Calculated properties

At the DFT (r2SCAN) level, the 193Ir Mössbauer spectrum of HfZrIr2As2 [Pm, #6] shows a mean isomer shift against Ir metal of 0.33 mm/s. According to DFT (r2SCAN), the 193Ir Mössbauer spectrum of Sc5Ir6Sn [Immm, #71] has a mean isomer shift against Ir metal of 0.55 mm/s. At the DFT (r2SCAN) level, the 193Ir Mössbauer spectrum of W2Rh3Ir3 [Pm, #6] shows a mean isomer shift against Ir metal of 0.71 mm/s. According to DFT (r2SCAN), the 193Ir Mössbauer spectrum of La12Ni2Ir5 [C2/m] has a mean isomer shift against Ir metal of 2.98 mm/s. At the DFT (r2SCAN) level, the 193Ir Mössbauer spectrum of LaIr2Si [I41/amd] shows a mean isomer shift against Ir metal of 1.00 mm/s. At the DFT (r2SCAN) level, the 193Ir Mössbauer spectrum of MgHf2FeIr2Al2 [P-4m2, #115] shows a mean isomer shift against Ir metal of 1.01 mm/s. At the DFT (r2SCAN) level, the 193Ir Mössbauer spectrum of La2NiIr4Si3 [P-4m2] shows a mean isomer shift against Ir metal of 0.67 mm/s. According to DFT (r2SCAN), the 193Ir Mössbauer spectrum of ScIr6Ga5 [Cmmm, #65] has a mean isomer shift against Ir metal of -1.03 mm/s. According to DFT (r2SCAN), the 193Ir Mössbauer spectrum of Zr6Ir7Ga16 [Fm-3m] has a mean isomer shift against Ir metal of -0.09 mm/s. According to DFT (r2SCAN), the 193Ir Mössbauer spectrum of TiMn2Ir3 [Cmmm, #65] has a mean isomer shift against Ir metal of 0.37 mm/s. According to DFT (r2SCAN), the 193Ir Mössbauer spectrum of MnIrGa [P-62m, #189] has a mean isomer shift against Ir metal of 0.31 mm/s. According to DFT (r2SCAN), the 193Ir Mössbauer spectrum of Zr2Ir5Sn [Pbam, #55] has a mean isomer shift against Ir metal of 0.10 mm/s.